First-principles data

Q: What does PET-MAD-S 1.6 (machine-learned potential) give for a neutral vacant nitrogen site (VN) (site 1 of 2) in hexagonal yttrium zinc nitride (Y4ZnN3) (#194) (48-atom cell, chemical potentials of the pure elements)?
A: The defect formation energy is 4.42 eV.

Q: What does HSE06 give for Sc4TiSb5 (I4/mmm)?
A: The calculated band gap is 0.00 eV.

Task: estimate the r2SCAN result for the (11-20) facet of hexagonal Mg-Ir-Pt-Al compound Mg4IrPtAl2 (#187) (d_slab = 8.6 Å).
Answer: work function 4.21 eV

Task: estimate the HSE06 result for monoclinic indium gallium aluminum arsenide (In2GaAl2As5) (#5).
Answer: calculated band gap 1.53 eV

Task: estimate the PET-MAD-S 1.6 (machine-learned potential) result for monoclinic Ga3 Ge1 Ir1 Sc1 Sn1 Y2 (#6).
Answer: volume 19.9 Å³ per atom

Q: What does SG4 give for the (100) surface of ScNiC2 (P4/nmm) (8.3 Å film)?
A: The density of states within about 0.2 eV of the Fermi level is 0.484 states/eV per atom.

Task: estimate the r2SCAN result for a neutral native tellurium interstitial (Te_i) in orthorhombic Pb7 Se4 Te3 (#71) (simulation box of 28 atoms) (remark: doubtful: the cell, or its vacuum, may be too small for this result).
Answer: largest shift of a host atom 0.725 Å

Q: What does r²SCAN+rVV10 give for arsenic on the silicon site (AsSi) in L21 MnCo2Si (on 1 of 8 sublattice sites)?
A: The density of states within about 0.4 eV of the Fermi level is 0.287 states/eV per atom, the spin polarisation near the Fermi level is 89.22 %, the net spin moment of the cell is 41 μB and the largest spin moment on one atom is 3.208 μB.

Q: What does r2SCAN give for oxygen on the carbon site (OC) in hexagonal hafnium gold zinc carbide (Hf4AuZnC2) (#187) (on 1 of 8 sublattice sites)?
A: The lattice constant a is 3.267 Å, the lattice constant c is 14.05 Å, the mean distance from the doped site to its 6 nearest neighbours is 2.306 Å and the change in volume per atom is -0.605 %.

Task: estimate the r²SCAN+D3(BJ) result for a 2D sheet of orthorhombic F2 O1 Pt1 (#29) (1-layer-thick film).
Answer: ionization potential 9.30 eV

Task: estimate the HSE06 result for Ti4AuN3 (P63/mmc).
Answer: density of states within about 0.4 eV of the Fermi level 0.305 states/eV per atom, shear modulus (Hill average) 119.2 GPa, Young's modulus (Hill average) 306.2 GPa, elastic constant C11 433.3 GPa, elastic constant C12 137.9 GPa and elastic constant C13 144.4 GPa

Task: estimate the TASK result for the (010) facet of orthorhombic calcium zirconium oxide (CaZrO3) (#63) (d_slab = 15.5 Å).
Answer: ionization potential 2.71 eV

Q: What does optB88-vdW give for trigonal Sr-Au-Ag-Zn compound SrAu2AgZn2 (#164)?
A: The volume is 21.2 Å³ per atom.

Task: estimate the HSE06 result for gold on the iron site (AuFe) in α-BiFeO3 (on 1 of 8 sublattice sites).
Answer: substitution energy 6.26 eV

Q: What does PBEsol give for the (11-20) facet of trigonal Ag2 Bi1 P1 Sr2 (#156) (d_slab = 6.9 Å)?
A: The surface energy is 0.62 J/m².

Q: What does r²SCAN+SOC give for lead on the aluminum site (PbAl) (9-fold site) in monoclinic La-Cu-Al compound La3Cu2Al3 (#11) (on 1 of 12 sublattice sites) (remark: doubtful: it includes the strain energy of another functional's geometry)?
A: The substitution energy is -0.68 eV.

Q: What does PBEsol give for tetragonal Ti-Ta-In compound TiTaIn2 (#123)?
A: The elastic Debye temperature is 305.1 K.

Q: What does PBEsol give for the (100) facet of tetragonal silver copper aluminum telluride (AgCuAl2Te4) (#121) (d_slab = 15.2 Å)?
A: The ionization potential is 5.05 eV.

Q: What does PBEsol give for the (010) facet of orthorhombic scandium cobalt sulfide (Sc7Co2S2) (#44) (d_slab = 6.8 Å)?
A: The work function is 3.98 eV.

Q: What does r²SCAN-L give for gold on the palladium site (AuPd) in B2 PdIn (on 1 of 16 sublattice sites)?
A: The density of states within about 0.4 eV of the Fermi level is 0.335 states/eV per atom.

Q: What does r2SCAN give for platinum on the palladium site (PtPd) in orthorhombic niobium palladium silicide (NbPdSi) (#62) (on 1 of 8 sublattice sites)?
A: The density of states within about 0.4 eV of the Fermi level is 0.524 states/eV per atom.

Task: estimate the LDA result for a neutral silicon-on-carbon antisite defect (SiC) in monoclinic C1 Cr2 Sc2 Si2 (#12) (28-atom cell, chemical potentials of the pure elements) (remark: doubtful: it includes the strain energy of another functional's geometry).
Answer: defect formation energy 1.67 eV

Task: estimate the PET-MAD-S 1.6 (machine-learned potential) result for germanium on the silicon site (GeSi) in monoclinic C1 Cr2 Si2 Y2 (#12) (on 1 of 8 sublattice sites).
Answer: substitution energy 0.06 eV

Q: What does PET-OMat-S (machine-learned potential) give for tetragonal Zr-Pt-Ga compound Zr4PtGa (#124)?
A: The energy of formation is -0.63 eV per atom.

Q: What does r2SCAN give for tetragonal tantalum gallium phosphide (Ta4GaP) (#124)?
A: The density of states within about 0.4 eV of the Fermi level is 0.496 states/eV per atom.

Q: What does PBEsol give for the (10-10) surface of RhTeS2 (R-3m) (10.2 Å film)?
A: The calculated band gap is 0.00 eV.

Task: estimate the HSEsol result for aluminum on the gallium site (AlGa) (site 3 of 3) in monoclinic scandium copper gallium oxide (ScCu4Ga3O8) (#10) (on 1 of 6 sublattice sites).
Answer: calculated widest gap near the Fermi level 2.664 eV and calculated gap between filled and empty levels 2.664 eV

Q: What does r2SCAN give for Cd substituting for In in zinc-blende InSb (F-43m) (1 in 16)?
A: The lattice constant a is 6.546 Å, the mean distance from the doped site to its 4 nearest neighbours is 2.807 Å and the change in volume per atom is -0.637 %.

Task: estimate the LDA result for InSb3STe5 (Cm) (remark: doubtful: it includes the strain energy of another functional's geometry).
Answer: energy of formation -0.16 eV per atom

Task: estimate the HSE06 result for the (10-10) surface of FeAl6Ge2 (P-62m) (11.7 Å film).
Answer: work function 3.87 eV

Q: What does HSE06 give for silicon on the gallium site (SiGa) (next to 2 As and 2 P) in monoclinic Al4 As6 Ga3 P1 (#8) (on 1 of 6 sublattice sites)?
A: The calculated widest gap near the Fermi level is 1.472 eV and the calculated gap between filled and empty levels is 0.000 eV.

Task: estimate the PBEsol result for arsenic on the sulfur site (AsS) in tetragonal tin sulfide (SnS2) (#141) (on 1 of 16 sublattice sites).
Answer: lattice constant a 7.295 Å, lattice constant c 10.47 Å, mean distance from the doped site to its 3 nearest neighbours 2.716 Å and change in volume per atom 0.389 %